Calculated properties

According to RPBE, the Σ5 (430)/(100)[001] asymmetric tilt grain boundary in CsCl-type IrAl (remark: not checked against measurements) has a separation energy of 2.86 J m-2.
At the rev-vdW-DF2 level, solid Ru(C5H4Me)2 (molecular crystal, space group P21/c, 4 formula units per primitive cell, hypothetical packing copied from the Fe analogue) (remark: this method missed its lab check on differences between like compounds; probably too high, as the crystal has no thermal expansion or disorder) shows a ΔS_subl (T = 298 K, P = 1 bar) of 199 J/(mol K).
At the RPBE-D3//r2SCAN+rVV10 level, AuMe3(PMe3) adsorbed on α-cristobalite SiO2(101) with 4.9 single silanols per nm² (coverage 0.61 per nm², intact) (remark: the same calculation in r2SCAN+rVV10 missed its lab check) shows an adsorption energy E_ads (negative = exothermic) of -0.91 eV.
At the r2SCAN+rVV10 level, dimethylaluminum chloride on clean Cu(111) (coverage 1.14 per nm², intact) (remark: this method missed its lab check) shows an adsorption energy relative to ½ [AlMe2Cl]2 of -0.60 eV.
According to ωB97M-V/C-PCM//B3LYP-D4, HCl attack on an Al(OH)F(H2O)-OAl(OH)2(H2O) cluster representing Al2O3 with Al–O bond rupture in aqueous medium (3 further explicit waters, etchant at 1 mol/L, its parts already together, a path on which the metal first binds the new group) (remark: this method missed its lab check; the change with temperature is unreliable; the metal has fewer neighbors than in many solids, so may react far more easily than its film; the metal may hold too few waters; ωB97M-V's barriers on metals are below measured ones; forms with a further bridge, which can be much lower, were left out) has a log₁₀(k_TST/s⁻¹) per bond (80 °C, [preassociated etchant] = 1 M) of 0.0.
According to DFT-r2SCAN, Re at the Σ9 symmetric tilt boundary with GB plane (221) and tilt axis [1-10] in bcc Mo (substituting for Mo 2.2 Å from the boundary plane, one solute atom per 0.89 nm²) (remark: this method missed its lab check) has an impurity segregation energy with respect to the substitutional position in bulk Mo (negative = attractive) of -0.22 eV.
At the RPBE level, an In_Ni center in NiSi2 (nickel disilicide) in #225 (remark: not checked against measurements) shows an isotropic elastic dipole (positive for lattice expansion) of 23.5 eV.
According to HISS, a regular Hf-O bond near the interface of orthorhombic Hf0.5Zr0.5O2(100) on amorphous SiO2 (0.2 Å into the orthorhombic Hf0.5Zr0.5O2 from interface 1, total charge 0, reaction: Hf-O + H2 → Hf-H + H-O) (remark: one path at one site in one model; not checked against measurements) has an energy of the initial state with respect to the neutral site plus free H2 of -0.04 eV, a transition-state energy, ETS, with the bare neutral site and H2 in the gas phase as the energy zero of 2.32 eV and a FS energy referenced to the separated reactants, neutral site and gas-phase H2 of 0.40 eV.
According to DFT-PBEsol, RuLaSi2 in #11 (r2SCAN structure, axes b < a < c) has a ρλ (constant λ, from direction-averaged σ) of 20.4 ×10⁻¹⁶ Ω m².
At the HISS level, S-decorated O vacancy near the interface of amorphous Al2O3 on amorphous InGaZnO4 (1.2 Å into the amorphous Al2O3 from interface 1) (remark: one site in one model; shallow levels aren't counted) shows a stable charge state at the VBM of amorphous InGaZnO4 of 2 e and a stable defect charge for the Fermi level at the bottom of the conduction band of amorphous InGaZnO4 of 0.00 e.
According to DFT (LDA), tetragonal (P42/nmc) Hf0.5Zr0.5O2 with Ba on 3.12% of the cation sites and compensating vacancies on 1.56% of the O sites (clamped to the polar phase's (001) plane at -2% biaxial strain, in its own lowest orientation, one quasi-random Zr16Hf15BaO63 cell) (remark: the same calculation in r2SCAN+rVV10 missed its lab check; the tetragonal cell is distorted, and is tetragonal only on average) has a ⟨ε^S⟩, static relative permittivity of 31.1, a static relative permittivity perpendicular to the film (constant strain, fourfold axis normal to the film) of 27.2, a lowest principal static κ at fixed strain of 25.9, a second-largest principal static permittivity at constant strain of 30.7 and a highest principal static relative permittivity at constant strain of 36.5.
At the DFT-HSE06 level, amorphous indium zinc oxide (In:Zn = 5:1 in atomic ratio) with interstitial oxygen (at a site where it rests at charge 0 as a peroxide ion, with O bonded to Zn at 1.95 Å, In at 2.36 Å, and O bonded to Zn at 2.12 Å, In at 2.15 Å) (remark: a learned potential made the glass; not checked against measurements, and a related check on crystals missed; a single hole may be bound too weakly; one site in one model) shows an effective U of the defect of -1.42 eV.
At the ωB97M-V/C-PCM//B3LYP-D4 level, the aqueous cleavage of the Ga-O bond of Ga(OH)2(H2O)-OSi(OH)3 (a cluster model of a silicate of Ga) by HF2⁻ (3 further explicit waters, etchant at 1 mol/L, a path on which the metal first binds the new group) (remark: this method missed its lab check; includes the metal's uptake of water; the metal may hold too few waters; forms with a further bridge, which can be much lower, were left out) shows a Gibbs free energy of the reactant complex relative to the separated reactants at 25 °C of -13.3 kJ/mol, a Gibbs energy of activation for TS1 measured from the separated reactants (Ga-F formation and H transfer, 25 °C) of 4.8 kJ/mol, a ΔG of the first intermediate (bond unbroken, new non-aqua ligand on the metal) vs. separated reactants at 25 °C of -43.7 kJ/mol, a free energy of the second transition state (formation of the Ga–F bond) relative to the isolated reactants at 25 °C of -7.6 kJ/mol, a Gibbs free energy of the second intermediate (bond intact, new non-water ligand on the metal) relative to the separated reactants at 25 °C of -57.0 kJ/mol and a free energy of the third activated complex (H transfer) relative to the sum of the individual reactant free energies at 25 °C of -20.5 kJ/mol.
At the RPA@r2SCAN on r2SCAN+rVV10 geometries level, a 180° domain wall on the (100) plane of Pca2_1 HfO2 (with the tetragonal pattern kept and the polar layers in register) (remark: not checked against measurements; in a short cell, with convergence untested) shows a domain wall formation energy (DWE) of 269 mJ/m² and a coherent domain-wall motion barrier per step, with O kept in its cation tetrahedron of 115.0 mJ/m².
At the DFT-r2SCAN level, the 180° DW on (11-20) in wurtzite-type CdSe (the armchair inversion boundary) (remark: not checked against measurements) shows a domain wall formation energy (DWE) of 109.7 mJ/m², a Peierls barrier of the domain wall per unit area of 91.5 mJ/m² and a polarization change across the domain wall of 96.8 μC/cm2.
At the HSE06 on r2SCAN geometries level, an In atom (bonded to 4 O at 2.01 to 2.17 Å) in reduced-density amorphous InGaZnO4 (ρ = 5.24 g cm⁻³) (defect-free, quenched sample 2) (remark: such values missed their lab check, which had only other elements; a learned potential made the glass) shows a nuclear quadrupole interaction constant C_Q(¹¹⁵In) of 289 MHz.
According to PBEsol on rescaled r2SCAN geometries (VASP), S substituting for P at an intrinsic stacking fault (ISF) on (111) in GaP (gallium phosphide) in #216 (charge +1) (remark: not checked against measurements; uncertain by about 0.005 eV from the potential step across the fault) has a dopant segregation energy at the site closest to the fault plane, taken from the side of the polar fault with the lower dopant energy, negative values meaning segregation is favored of -0.012 eV.
At the r2SCAN+rVV10 level, Hf(OtBu)4 adsorbed on β-Si3N4(0001) with 6.0 NH2 and 6.0 NH per nm² (coverage 0.67 per nm², intact) shows a shortest non-bonded adsorbate Hf to surface H distance of 3.49 Å, a maximum change in Hf–O bond length upon adsorption of 0.020 Å and a maximum change in C–O bond length upon adsorption of 0.017 Å.
At the scalar-relativistic ωB97M-V level, an isolated pair of neutral S and Rh atoms (lowest electronic state found, spin-unrestricted) (remark: unlike r2SCAN's) shows a Nα − Nβ at R = 0.9 Å of 1.
At the r2SCAN+rVV10 on rescaled rev-vdW-DF2 geometries level, the Al-terminated RuAl(100) surface with one Al atom at 5.8 Å depth replaced by Nb (remark: the same calculation in rev-vdW-DF2 missed its lab check on pure metals) shows a reaction energy ΔE for host + Nb(s) → Nb-substituted host + Al(s) of -0.27 eV.
At the PBEsol ΔSCF on r2SCAN geometries level, the Te_Si-Al_Si associate in diamond cubic silicon (charge +1, atom: Te with 3 Si at 2.60 Å and 1 Al at 2.69 Å, part of the defect) (remark: such values missed their lab check, which had only other elements; one k-point can split like atoms by about 0.3 eV) shows a Te 3d core-level binding energy shift relative to substitutional Te on the Si site in charge state +2 of -0.51 eV.
At the RPBE-D3//r2SCAN+rVV10 level, W(NtBu)2(NMe2)2 adsorbed on bare α-Al2O3(0001) (coverage 0.73 per nm², intact) (remark: not checked against measurements) shows an adsorption energy E_ads (negative = exothermic) of -3.41 eV.
At the ωB97M-V//ωB97X-D3(BJ) level, dissociative electron capture by RuF3(OH) in the gas phase giving RuF3 + OH⁻ (remark: not checked against measurements; a ground state's spin is unsure) shows a thermodynamic energy threshold E_thr at 0 K of 0.82 eV.
According to DFT-HSE06, an H interstitial defect near the Al2O3–Al0.25Ga0.75N(0001) interface (2.4 Å into the amorphous Al2O3 from interface 1, the Ga face, (0001), of Al0.25Ga0.75N against Al2O3, bonded to 1 O at charge +1, bonded to 3 Al at charge -1) (remark: one site in one model; a metastable level; this method missed its lab check) has a thermodynamic charge transition level ε(0/-1) referenced to the Al0.25Ga0.75N valence band maximum of 1.37 eV, a (0/-1) charge transition level below the CBM of Al0.25Ga0.75N of 2.35 eV, a 0/-1 CTL referenced to the VBM of amorphous Al2O3 of 1.79 eV and an EC − Et (0/-1, a-Al2O3) of 3.65 eV.